Relaxed structures from a DFT study of the aqueous cleavage of the Si-O bond of SiF3-OGa(OH)2(H2O) (a cluster model of a silicate of Ga) by F⁻; 3 further explicit waters

They can include metastable forms and fragments. Learned potentials proposed many of the starting structures.

The reactants' complex (4 F, 1 Ga, 10 H, 7 O and 1 Si atoms, charge -1, singlet), relaxed in B3LYP-D4 in a continuum of water:
23
pbc="F F F"
O 1.734 1.515 0.501
Ga 0.68 0.015 0.307
O -0.18 -0.623 1.813
O -0.491 0.38 -1.127
O 1.681 -1.427 -0.311
Si 1.745 -2.985 -0.391
F 3.193 -3.494 -0.83
F 0.749 -3.635 -1.455
F 1.443 -3.739 0.982
F -1.952 -1.367 -1.713
O -1.771 -2.622 0.685
O -1.758 2.72 -0.808
O 0.38 3.832 0.442
H 2.306 1.456 1.282
H -0.69 0.07 2.259
H -1.215 -0.468 -1.423
H -1.006 1.229 -1.02
H -1.879 -2.227 -0.209
H -1.256 -1.941 1.175
H -2.481 2.658 -0.165
H -1.033 3.209 -0.338
H 0.869 4.443 -0.129
H 0.932 3.002 0.474

The products' complex (4 F, 1 Ga, 10 H, 7 O and 1 Si atoms, charge -1, singlet), relaxed in B3LYP-D4 in a continuum of water:
23
pbc="F F F"
O 0.507 1.005 -1.411
Ga -0.682 2 -0.199
O 0.009 1.771 1.506
O -0.62 3.758 -0.727
O -2.313 1.168 -0.348
Si -0.155 -2.04 1.484
F -0.933 -2.822 2.695
F -0.394 -2.621 -0.047
F -1.54 -1.063 1.272
F 1.148 -3.098 1.646
O -0.703 -1.133 -2.381
O 2.607 0.029 -0.156
O 0.826 -0.745 1.764
H 1.345 0.65 -0.975
H 0.794 2.315 1.665
H -0.899 3.866 -1.649
H 0.044 0.207 -1.816
H -1.638 -0.92 -2.527
H -0.701 -1.727 -1.606
H 2.102 -0.377 0.591
H 3.02 -0.714 -0.623
H 0.429 0.172 1.72
H -2.253 0.316 0.12

An intermediate (4 F, 1 Ga, 10 H, 7 O and 1 Si atoms, charge -1, singlet), relaxed in B3LYP-D4 in a continuum of water:
23
pbc="F F F"
O 2.428 0.382 -1.113
Ga 0.787 -0.363 -1.56
O 0.463 -0.341 -3.363
O 0.651 -1.99 -0.657
O -0.454 0.747 -0.578
Si -2.085 0.192 0.008
F -1.896 1.178 1.358
F -2.088 -0.875 -1.298
F -3.538 -0.421 0.587
F -2.857 1.398 -0.869
O 0.465 -0.205 2.814
O -1.189 -1.17 0.977
O 1.565 1.645 1.111
H 2.751 0.987 -1.798
H -0.434 -0.651 -3.563
H 0.423 -2.723 -1.25
H 0.038 1.293 0.075
H 1.132 -0.863 3.062
H 0.95 0.467 2.276
H -0.522 -1.649 0.38
H -0.627 -0.817 1.732
H 1.956 2.505 1.322
H 2.081 1.274 0.346

An intermediate (4 F, 1 Ga, 10 H, 7 O and 1 Si atoms, charge -1, singlet), relaxed in B3LYP-D4 in a continuum of water:
23
pbc="F F F"
O 1.823 1.677 1.749
Ga 1.454 0.643 0.279
O 2.931 0.509 -0.797
O 1.101 -1.155 0.981
O -0.135 1.135 -0.533
Si -0.753 0.79 -2
F -0.355 1.68 -3.319
F -1.743 -0.503 -2.207
F 0.572 -0.268 -2.422
F -2.114 1.769 -1.767
O -1.025 -0.996 2.495
O 0.769 -2.662 -1.16
O -1.81 1.435 1.575
H 1.016 1.9 2.235
H 2.648 0.206 -1.674
H 0.289 -1.159 1.585
H 0.938 -1.815 0.239
H -1.376 -0.103 2.234
H -0.798 -0.921 3.435
H 0.642 -1.892 -1.755
H -0.067 -3.153 -1.198
H -1.274 1.406 0.74
H -2.734 1.475 1.286

An intermediate (4 F, 1 Ga, 10 H, 7 O and 1 Si atoms, charge -1, singlet), relaxed in B3LYP-D4 in a continuum of water:
23
pbc="F F F"
O 0.947 1.032 0.936
Ga 1.523 -0.539 -0.013
O 1.729 -0.238 -1.812
O 2.977 -1.297 0.789
O -0.065 -1.56 0.164
Si -1.797 -1.273 0.854
F -2.061 -0.126 -0.39
F -1.455 -2.405 2.076
F -3.381 -1.084 1.413
F -2.267 -2.527 -0.193
O 0.315 3.006 -0.66
O -0.595 1.101 -2.368
O -1.166 0.033 1.848
H 0.754 1.831 0.344
H 2.575 0.181 -2.033
H 2.849 -1.395 1.745
H 0.05 0.745 1.376
H 1.081 3.455 -1.05
H -0.049 2.427 -1.383
H -1.164 0.639 -1.718
H 0.264 0.614 -2.308
H -1.007 -0.254 2.758
H -0.056 -2.365 -0.376

An intermediate (4 F, 1 Ga, 10 H, 7 O and 1 Si atoms, charge -1, singlet), relaxed in B3LYP-D4 in a continuum of water:
23
pbc="F F F"
O 0.24 2.294 -0.145
Ga 0.911 0.856 -1.093
O 1.137 0.975 -2.91
O 2.479 0.413 -0.225
O -0.335 -0.619 -0.722
Si -1.973 -0.646 -1.136
F -1.705 0.734 -2.074
F -2.197 -2.013 -0.192
F -3.087 0.163 -0.263
F -2.497 -1.446 -2.455
O 1.748 -0.279 2.311
O 0.626 -2.304 0.943
O -0.526 1.352 2.275
H -0.472 2.746 -0.622
H 0.274 1.029 -3.347
H 2.948 -0.314 -0.66
H -0.317 1.727 1.378
H 2.119 0.006 1.437
H 0.947 0.287 2.41
H 1.042 -1.659 1.581
H -0.071 -2.757 1.441
H -1.301 0.789 2.133
H 0.011 -1.335 -0.066

A reactant or product on its own (3 F, 1 Ga, 4 H, 4 O and 1 Si atoms, singlet), relaxed in B3LYP-D4 in a continuum of water:
13
pbc="F F F"
O 0.92 -0.813 -2.324
Ga 0.415 -0.753 -0.58
O 0.154 -2.187 0.51
O 1.891 0.256 0.331
O -1.011 0.41 -0.44
Si -1.889 1.245 0.548
F -1.05 2.077 1.62
F -2.788 2.316 -0.216
F -2.912 0.373 1.407
H 1.572 -1.511 -2.487
H 0.794 -2.894 0.337
H 2.08 1.15 -0.006
H 1.824 0.331 1.3
